Q: What does DFT-r2SCAN give for Cd_Mg (12-fold site) in BaMg6Al2 (space group P4/mmm) (1/48 substitution)?
A: The substitution energy is -0.37 eV.